DFT results

PtTe(11-20) slab (R-3m, #166), d_slab = 6.0 Å by PBEsol -> mean distance to the nearest neighbour 2.577 Å, distance between the film's outermost nuclei 4.670 Å, shortest distance between two atoms 2.554 Å